amorphous SiO2 with a surface OH density of 4.1 nm⁻², reaction O-H* + SiH3(NiPr2) → O-SiH2(NiPr2)* + H2 (first ligand exchange), 1.45 nm² supercell by r2SCAN+rVV10 (remark: one patch of a glass that a learned potential made; charges from the smooth valence density) → net Bader charge of the reacting O at the TS -1.51 e, net Bader charge of the reacting Si at the TS 2.74 e
amorphous HfO2 with 6.7 OH/nm², reaction O-H* + MoO2Br2 → O-MoO2Br* + HBr, 1.19 nm² supercell by r2SCAN+rVV10 (remark: one patch of a glass that a learned potential made) → Bader charge on the reacting O atom in the transition state -1.21 e, Bader charge on the reacting H atom in the transition state 0.57 e, Bader charge on the reacting Mo atom in the transition state 2.61 e, Bader charge on the reacting Br atom in the transition state -0.64 e
amorphous Al2O3 with 7.2 OH/nm², reaction O-H* + MoCl5 → O-MoCl4* + HCl at a full inhibitor layer of HCOOH (bound by HCOOH + OH* → CHO2* + H2O; 4.5 per nm²), 1.11 nm² supercell by r2SCAN+rVV10 (remark: an unconfirmed saddle; one patch of a glass that a learned potential made; other bonds change too; the slab has a lower form) → Bader charge on the reacting O atom in the transition state -1.28 e, Bader charge on the reacting H atom in the transition state 0.41 e, Bader charge on the reacting Mo atom in the transition state 2.32 e, Bader charge on the reacting Cl atom in the transition state -0.43 e